DFT results

r2SCAN+U run on Ca₂FePdO₆ [P2₁/c] finished: net magnetic moment = 0.0 μB/atom
r²SCAN run on Er₅Ni₂Sb [I4/mcm], spin-restricted finished: volume = 23 Å³/atom
r2SCAN+U with the gap of HSE06, with independent particles run on Fe₁₉Si₁₂O₄₈ [P1̄] finished: film's extinction coefficient k at 193 nm = 0.50, film's refractive index n at 193 nm = 1.88
r²SCAN run on (111) Fe₃Ir₅ surface [Cmmm] finished: surface energy = 2.7 J/m2
r²SCAN run on (201) Hf₂Mo₂C₃ surface [C2/m] finished: surface energy = 2.3 J/m2
r2SCAN+U run on orthorhombic YMnO3 [Pnma] finished: net magnetic moment = 0.8 μB/atom; vs experimental value: YMnO3 (hexagonal, P63cm): saturation moment per atom 0.04 μB (in a saturating field, average per Mn over oxygen-deficient strained film on Al2O3 with coexisting ferromagnetic and antiferromagnetic regions, SQUID magnetometry)
r²SCAN run on HgZnTeS [R3m] finished: free path beyond which half of the heat is carried at 300 K by the Boltzmann equation in r2SCAN = 23.2 nm, share of the heat-carrying phonons' scattering that is by four-phonon collisions at 300 K by the Boltzmann equation in r2SCAN = 35.4 %
r2SCAN+U run on Ba₄Y₂Fe₂O₁₁ [Pmc2₁] finished: bulk modulus = 101 GPa